First-principles data

optB88-vdW//rev-vdW-DF2 run on Cp2MoH2(ads) → CpMoH2(ads) + Cp(ads) on Mo(110) with 11.4 O/nm² preadsorbed, surface cell area 1.75 nm² (remark: the same calculation in rev-vdW-DF2 missed its lab check on clean surfaces' barriers; the layer has a lower arrangement that the search missed; the barrier may be far too high, as the path may not begin at the reactant's lowest pose; the saddle has no imaginary mode on a rigid slab; the layer rearranges into a higher form than its reference, and a lower one may exist) finished: ETS relative to the gas-phase reactant = -1.42 eV
PBEsol run on diffusion of the interstitial B along the coincidence interface of RuAl(110) with Ti-terminated TiN(111), matched at 13:21 surface cells, rotated by 11.3°, TiN strained by 1.7% and -1.2% (remark: the same calculation in r2SCAN missed its lab check; an idealized interface) finished: ΔE_seg (reference: same defect in bulk RuAl, negative = segregation favored) = -1.07 eV
HSE06 ΔSCF on r²SCAN+rVV10 geometries run on β-Si3N4(0001) with 6.0 NH2 and 6.0 NH per nm², Si atom (in a molecule with no bond to the surface; bonded to 3 O and C) of intact adsorbed (3-aminopropyl)triethoxysilane, coverage 0.67 per nm² (remark: its lab check passed, but had no case like this) finished: Si 2p3/2 binding energy (referenced to the vacuum level of the adsorbate-free surface, calibrated to one measured line) = 106.31 eV, ΔEB(Si 2p3/2) relative to the substrate line = 1.63 eV
r²SCAN on HSE06 geometries run on silicon, In–Cr complex (In_Si–Cr_i), charge 0, spin 5/2, about C3v symmetry, nucleus: Cr with 9 Si at 2.50 to 2.81 Å and 1 In at 2.64 Å, part of the defect and with the most spin finished: spin density integrated over the atom's Voronoi cell = 3.777 electrons